First-principles data

Formula & Symmetry & observed & Method & Remark & Result \\
\hline
Zr$_3$Th$_2$CsN$_6$ & P-3m1 & - & r2SCAN+rVV10 & - & net spin moment 0.0 μ_B/atom \\
AlPd$_8$Si$_3$ & Pm-3m & - & r2SCAN meta-GGA & - & V/N 15 Å³/atom \\
Dy$_{15}$AsO$_{24}$ & P1 & - & r2SCAN meta-GGA & 4f moments left out & net spin moment 0.0 μ_B/atom \\
Cs2PdTe2 & Immm & - & r2SCAN+rVV10 & - & V/N 38 Å³/atom \\
Ga$_{15}$In$_{16}$Si$_2$P$_{31}$ & Pm & - & r2SCANh & - & calculated band gap 1.4 eV \\
MoC & Immm & MoC (phase not stated): density = 9159 kg/m³ & DFT (PBEsol) & - & crystal density 8.69 g cm⁻³; decomposition energy ΔE$_d$ (compound minus competing phases) 203 meV atom⁻¹; total density of states (TDOS) at E$_F$ 0.39 per eV per atom \\
SnTi$_2$N & P6$_3$/mmc & - & r2SCAN meta-GGA & - & V/N 14 Å³/atom \\
Au$_6$Cu$_{32}$La$_{18}$Ba$_2$Rb & R-3m & - & r2SCAN meta-GGA & - & V/N 23 Å³/atom \\